Simulation summary

When Al on Si's site near Si on Co's site in CoSi2 (Fm-3m) is calculated with PBEsol (remark: not checked against measurements), the ΔEf relative to substitutional Al on the Co sublattice is -0.54 eV.